- Fe3Al2Si3 (P-1), Cu substituting for Al (13-fold site), 1 in 8: r2SCAN+rVV10 (remark: doubtful: the moment doesn't fit the electron count, so bands are partly filled on this k-mesh) net spin magnetic moment per cell 1.026 Bohr magnetons, maximum site-projected spin moment 0.921 Bohr magnetons
- Na2HOBr (P21/m), neutral Br vacancy, 30-atom cell: r2SCAN+D4 net spin magnetic moment per cell 0.965 Bohr magnetons, maximum site-projected spin moment 0.018 Bohr magnetons
- Hf2ZrVSe8 (P2/m), Nb substituting for Hf (site 1 of 2), 1 in 4: HSEsol net spin magnetic moment per cell 3.005 Bohr magnetons, maximum site-projected spin moment 1.780 Bohr magnetons
- rhombohedral CaPS3 (R-3), neutral P-on-S antisite defect (PS), 40-atom supercell: rVV10 net spin magnetic moment per cell 1 Bohr magnetons, maximum site-projected spin moment 0.338 Bohr magnetons
- rhombohedral Gd7RuI12 (gadolinium ruthenium iodide) (R-3), Br atom occupying an I lattice site (BrI) (site 2 of 2), dopant: Br, 8.33%: TASK (remark: doubtful) net spin magnetic moment per cell 52 Bohr magnetons, maximum site-projected spin moment 7.085 Bohr magnetons
- post-perovskite ZnNaF3, neutral F vacancy (VF) (site 1 of 2), 30-atom supercell: AM05 (remark: doubtful) net spin magnetic moment per cell 0.926 Bohr magnetons
- rhombohedral TlK2SbCl6 (R3), neutral K vacancy (VK) (site 2 of 2), 30-atom supercell: r²SCAN (remark: doubtful: the moment doesn't fit the electron count, so bands are partly filled on this k-mesh) net spin magnetic moment per cell 0.778 Bohr magnetons, maximum site-projected spin moment 0.154 Bohr magnetons
- orthorhombic YSO (Cmce), neutral interstitial Cu atom (Cu_{i}), 36-atom supercell: HSE (remark: doubtful) net spin magnetic moment per cell 0.000 Bohr magnetons, maximum site-projected spin moment 0.000 Bohr magnetons
- rhombohedral MnB2TiO6 (R-3), Al atom occupying a B lattice site (AlB), dopant: Al, 25%: r²SCAN net spin magnetic moment per cell 10 Bohr magnetons, maximum site-projected spin moment 4.380 Bohr magnetons
- MnZnCr4S8 (F-43m), neutral S vacancy (next to 3 Cr and 1 Zn), 28-atom cell: r²SCAN net spin magnetic moment per cell 14 Bohr magnetons, maximum site-projected spin moment 4.212 Bohr magnetons
- trigonal MgI2 (magnesium iodide) (P3m1), Te atom occupying an I lattice site (TeI) (site 3 of 6), sublattice concentration 1/24: rVV10 (remark: doubtful: the moment doesn't fit the electron count, so bands are partly filled on this k-mesh) net spin magnetic moment per cell 0.778 Bohr magnetons, maximum site-projected spin moment 0.359 Bohr magnetons
- monoclinic FeLiSiO4 (Pc), neutral O vacancy (VO) (site 2 of 4), 28-atom supercell: r²SCAN net spin magnetic moment per cell 20 Bohr magnetons, maximum site-projected spin moment 3.892 Bohr magnetons
- WAlO4 (Cmmm), Re substituting for W, 1 in 4: r²SCAN net spin magnetic moment per cell 1 Bohr magnetons
- Ba3ZrTi2O9 (P-3m1), neutral F interstitial, 30-atom cell: optB86b-vdW net spin magnetic moment per cell 0.995 Bohr magnetons, maximum site-projected spin moment 0.211 Bohr magnetons
- InGaZnO4 (R3m), Au substituting for Zn, 1 in 4: GGA-PBEsol net spin magnetic moment per cell 0.969 Bohr magnetons, maximum site-projected spin moment 0.420 Bohr magnetons
- trigonal Hg3SeTe2 (P3m1), Sb atom occupying a Te lattice site (SbTe) (site 3 of 4), sublattice concentration 1/16: GGA-PBEsol (remark: doubtful: the moment doesn't fit the electron count, so bands are partly filled on this k-mesh) net spin magnetic moment per cell 0.713 Bohr magnetons, maximum site-projected spin moment 0.095 Bohr magnetons
- tetragonal Ba2CuWO6 (barium copper tungsten oxide) (I4/mmm), neutral O vacancy (VO) (5-fold site), 30-atom supercell: r²SCAN net spin magnetic moment per cell 1 Bohr magnetons, maximum site-projected spin moment 0.402 Bohr magnetons
- monoclinic Ba5CrN5 (barium chromium nitride) (C2/m), La atom occupying a Ba lattice site (LaBa) (site 2 of 4), sublattice concentration 1/20: vdW-DF-cx (remark: doubtful: the moment doesn't fit the electron count, so bands are partly filled on this k-mesh) net spin magnetic moment per cell 0.776 Bohr magnetons, maximum site-projected spin moment 0.063 Bohr magnetons
- CaZrGeO5 (P-1), Lu substituting for Zr (site 2 of 2), 1 in 4: GGA-PBEsol net spin magnetic moment per cell 1 Bohr magnetons, maximum site-projected spin moment 0.193 Bohr magnetons
- monoclinic GdH2O2Cl (P2_1/m), neutral Cl vacancy (VCl), 24-atom supercell: GGA-PBEsol net spin magnetic moment per cell 27 Bohr magnetons, maximum site-projected spin moment 6.773 Bohr magnetons
- NaHF2 (Pnnm), Hg substituting for Na, 1 in 8: LDA net spin magnetic moment per cell 0.969 Bohr magnetons, maximum site-projected spin moment 0.434 Bohr magnetons
- C40 CrSi2 (P6_222), Co atom occupying a Si lattice site (CoSi), sublattice concentration 1/18: LDA (remark: doubtful: the moment doesn't fit the electron count, so bands are partly filled on this k-mesh) net spin magnetic moment per cell 2.805 Bohr magnetons, maximum site-projected spin moment 0.740 Bohr magnetons
- tetragonal MoGaO4 (molybdenum gallium oxide) (I4_1md), neutral Mo-on-Ga antisite defect (MoGa), 36-atom supercell: r2SCAN+D3(BJ) net spin magnetic moment per cell 9 Bohr magnetons, maximum site-projected spin moment 1.190 Bohr magnetons
- Rb2MnI6 (Fm-3m), neutral Rb interstitial, 36-atom cell: r2SCAN+rVV10 net spin magnetic moment per cell 13 Bohr magnetons, maximum site-projected spin moment 3.850 Bohr magnetons